Calculated properties

According to r²SCAN, the protactinium tetrabromide(101) surface in I41/amd, No. 141 (film 11.8 angstroms in thickness) (remark: doubtful: the cells may differ in a second way, such as a distortion that only some of them made, so their differences needn't come from the stated change) has an electron affinity χ of 4.8 eV.
At the GGA-PBE level, the LaAlH6(11-20) surface in R-3m, No. 166 (film 16.1 angstroms in thickness) shows an electron affinity χ of 3.1 eV.
At the GGA-PBEsol level, the (11-20) surface of InAl3N4 in P3m1 (8.0 Å film) shows an electron affinity χ of 4.0 eV.
At the GGA-PBEsol level, the CuPt-ordered GaAs0.5Sb0.5(11-20) surface (film 8.3 angstroms in thickness) shows an electron affinity χ of 4.0 eV.